Calculated properties

r2SCAN predicts that Zr4Rh5Sn4 in P-43m has a heat of formation of -0.8 eV/atom.
HSE06 predicts that BaZn2P2 in I4/mmm has a computed smallest direct band-gap energy Eg,dir of 0.98 eV and a ρ of 5.11 g/cm^3.
r2SCAN+U predicts that RbNiFeF6 in Pmmm has a largest atomic magnetic moment of 4.06 μB, a net magnetization of 0.00 T and a FM stabilisation energy against the most favourable competing order of -98 meV per magnetic atom.
a learned potential, on a structure that the potential relaxed and DFT didn't predicts that CsLiO in C2/m has a volume of the MLFF-optimized structure without DFT optimization of 18.50 Å³/atom, a MLIP formation energy (MLIP-relaxed structure, no DFT relaxation) of -1.572 eV/atom and a ML-potential decomposition energy (negative if stable, structure relaxed by the potential and not by DFT) of 52 meV atom⁻¹.